Calculated properties

Crystal	Symmetry	Case	Functional	Remark	Result
ZrNbRu2	Fm-3m	-	GGA-PBEsol	-	density of states within about 0.2 eV of the Fermi energy 0.925 states/eV per atom; mean Fermi velocity ⟨v_F⟩ 3.618 10⁵ m/s; free-carrier plasma energy averaged over all directions 4.873 eV; direction-averaged ρλ 10.03 10⁻¹⁶ Ω m²
La3Bi6SbAs2	C2/m, No. 12	-0.5% biaxial strain in the (010) plane	r2SCAN meta-GGA	-	a-axis lattice constant 12.52 angstrom; length of lattice vector b 6.640 angstrom; c-axis lattice parameter 8.449 angstrom; density 9.263 g/cm3; average distance from each atom to its closest neighbor 3.231 angstrom; minimum first-shell coordination distance d_min of As 3.158 angstrom
Cd3HgSTe3	Pm, No. 6	at 6 GPa	r²SCANh	-	theoretical band gap E_g 1.25 eV
Si3C	P3m1	-	HSE06 hybrid DFT	-	density of states within about 0.2 eV of the Fermi energy 0.138 states/eV per atom
TaRuP	F-43m	-	GGA-PBEsol	without LO-TO splitting	highest Γ-point phonon frequency 290 cm⁻¹
Bi2InTe2Se2Cl	Cm, No. 8	-	MS-PBEl	doubtful: it includes the strain energy of another functional's geometry	enthalpy of formation -0.34 eV/atom
WTiRu2C4	Pmm2, No. 25	-	r2SCAN meta-GGA	-	density 10.01 g/cm3; average distance from each atom to its closest neighbor 2.157 angstrom; a-axis lattice constant 2.773 angstrom; length of lattice vector b 2.873 angstrom; c-axis lattice parameter 10.04 angstrom; ⟨d⟩ from the Ru site to its 6 NNs 2.171 angstrom
HfSnSe2Te2	P-3m1, No. 164	-1.2% uniaxial strain along [0001]	r²SCAN+D3(BJ)	without LO-TO splitting	highest Γ-point phonon frequency 245 cm⁻¹
CuInSn	P4_2/mmc, No. 131	-	r²SCAN+D3(BJ)+SOC	-	density of states within about 0.2 eV of the Fermi energy 0.315 states/eV per atom
Cs2SnCl4IBr	I4mm, No. 107	-	PET-OMAD-S (machine-learned potential)	-	isotropic shear modulus μ (Hill approximation) 6.15 GPa; Young's modulus (Voigt–Reuss–Hill average) 15.48 GPa; largest normal-mode wavenumber at the simulation cell's Brillouin-zone center 280.4 cm⁻¹; ΔE_mix vs. I4/mmm Cs2SnCl4Br2 and I4/mmm Cs2SnCl4I2 2.456 meV atom⁻¹; ν_H 0.259; polycrystalline P-wave velocity 2.173 km s⁻¹
In3AlSb3As	Cm, No. 8	-	B3PW91	-	theoretical band gap E_g 0.94 eV
Mg2Cd2Zn2Te5S	C2, No. 5	-	SevenNet-0 (machine-learned potential)	-	enthalpy of formation -0.67 eV/atom
Ta4Mo	R-3m, No. 166	-	GGA-PBEsol	-	volume 17.1 Å^3/atom
InAl3N2As2	P3m1, No. 156	+0.5% biaxial strain in the (11-20) plane	AM05	-	density of states within about 0.2 eV of the Fermi energy 0.086 states/eV per atom
CoNiB2	Amm2	-	RPA@PBEsol	doubtful: it includes the strain energy of another functional's geometry	enthalpy of formation -0.21 eV/atom
Hf2S2SeTe	P3m1, No. 156	-	LDA+SOC	doubtful: it includes the strain energy of another functional's geometry	enthalpy of formation -1.35 eV/atom